DFT results

Compound & Case & Method & Remark & Log10 of the rate constant of the reaction from the adsorbed state in s⁻¹ (250 °C) \\
\hline
clean Ru(0001) & reaction HfCl4 → HfCl3* + Cl* at a full inhibitor layer of methanesulfonic acid (bound by MeSO3H → CH3SO3* + ½ H2; 5.7 per nm²), 1.57 nm² cell, gas at 10 Pa & transition-state theory on optB88-vdW//r²SCAN+rVV10 & not checked against measurements; from a constrained structure, not a true saddle; includes a rearrangement of the surface; the inhibitors move aside, over an unknown barrier; the top may be a constrained point on the way into the layer; with estimated vibrations & -2.8 \\
bare W(110) & reaction ethanedithiol → S* + C2H4* + S* + H* + H* (in which further bonds part too; ethanedithiol = 1,2-ethanedithiol), 1.13 nm² cell, gas at 10 Pa & transition-state theory on optB88-vdW//r²SCAN+rVV10 & r2SCAN+rVV10 missed its lab check on sticking probabilities; other bonds change too; the saddle covers only part of the step; the saddle may be that of another motion; with estimated vibrations & 10.8 \\